First-principles data

At the r²SCAN level, an In atom (with a share of the trapped electrons; neighbours O at 2.10, 2.12 and 2.15 Å; nearest metal Ga at 3.12 Å; 1.69 Å from the defect) at an O vacancy (charge 0; the missing O was bonded to 3 In and 1 Ga; nearest metals In at 1.7 Å, In at 2.2 Å, Ga at 2.2 Å, In at 2.3 Å and Ga at 3.5 Å) in amorphous InGaZnO4 (remark: such values missed their lab check, which had only other elements; a learned potential made the glass; it may ionize in a larger cell) shows a ¹¹⁵In NMR quadrupolar coupling parameter C_Q of 159 MHz and a η (EFG) of 0.36.